{"formula": "Si", "case": "Bi–N complex (Bi_Si–Nᵢ), charge 0, Cs symmetry, local vibrational mode: the 2nd highest of 3", "xc": "HSE06 at r2SCAN's lattice", "harmonic wavenumber (64-site cell, one k-point) [cm-1]": 700}
{"formula": "InGaZnO₄", "sg": "P2/m, monoclinic", "case": "F–H complex (Fᵢ–Hᵢ), Ga and Zn ordered in rows, charge 0, C1 symmetry, local vibrational mode: the 2nd highest of 6, a bend or wag of H across its bond to O", "xc": "HSE06 at r2SCAN's lattice", "harmonic wavenumber (84-site cell, one k-point) [cm-1]": 1073}
{"formula": "hydroxylated monoclinic HfO₂(1̄11) slab carrying 2.3 bridging and 2.3 terminal OH groups per square nanometer", "case": "band of the O-H stretch of hydrogen-bonded OH bonded to two Hf (one mode per cell) at the reacting site after the step O-H* + SiMe3Cl → O-SiMe3* + HCl, supercell cross-section 1.3 nm²", "xc": "GGA-PBEsol", "remark": "such values missed their lab check in r2SCAN+rVV10; the product may have lower forms", "harmonic wavenumber [cm-1]": 3181}
{"formula": "ordered Hf₀.₅Zr₀.₅O₂", "sg": "Pc, monoclinic", "case": "Sr–H complex (Sr_Hf–Hᵢ), polar orthorhombic phase, Hf and Zr in alternate (001) planes, charge -3, C1 symmetry, local vibrational mode: the 2nd highest of 3", "xc": "r2SCAN meta-GGA", "harmonic wavenumber [cm-1]": 1247, "harmonic wavenumber (D in place of the defect's H) [cm-1]": 906}
{"formula": "Q³ α-cristobalite SiO₂(101) surface (4.9 SiOH nm⁻²)", "case": "band of the symmetric Mo-Cl stretch of Cl bonded to Mo (one mode per cell) at the reacting site before the step O-MoCl4* + H2O + H2O → O-MoCl3(OH)* + HCl + H2O (earlier: MoCl5 binds at O-H and loses Cl as HCl), supercell cross-section 1.6 nm²", "xc": "r2SCAN+rVV10", "remark": "such values missed their lab check in r2SCAN+rVV10", "harmonic wavenumber [cm-1]": 402}
{"formula": "bare α-Al2O3(0001)", "case": "band of the antisymmetric C-H stretch of CH3 bonded to Si (the higher in wavenumber of 2 such; 3 modes per cell) at the reacting site after the step SiMe3(NMe2) → SiMe3* + NMe2*, 1.4 nm² cell", "xc": "r2SCAN+rVV10", "remark": "such values missed their lab check in r2SCAN+rVV10; the product may have lower forms", "harmonic wavenumber (intensity-weighted mean) [cm-1]": 3151, "anharmonic wavenumber (Morse estimate) [cm-1]": 3024, "harmonic wavenumber with D in place of H [cm-1]": 2329}
{"formula": "Ge(001)-2×1 with all other surface sites capped by H", "case": "band of the antisymmetric Si-H stretch of SiH3 bonded to Ge (4 modes per cell) at the reacting site after the step Si2H6(g) → SiH3* + SiH3* (at the two atoms of one dimer (bare Ge and bare Ge)), supercell cross-section 2.6 nm²", "xc": "rev-vdW-DF2", "remark": "the product may have lower forms", "harmonic wavenumber (intensity-weighted mean) [cm-1]": 2145}
{"formula": "beta-Si₃N₄", "case": "Mg substituting for Si (MgSi), charge -1, Cs symmetry, local vibrational mode: the highest of 3, mostly of atoms other than the defect's Mg", "xc": "r2SCAN meta-GGA", "harmonic wavenumber [cm-1]": 1215}